With LDA, we obtain for a tellurium-on-iodine substitution (Te_I) (5-fold site) in Li2MgI4 (Cmmm, No. 65) (1 in 16) a net spin magnetisation per cell of 1 μB and a largest atomic spin magnetic moment of 0.588 μB.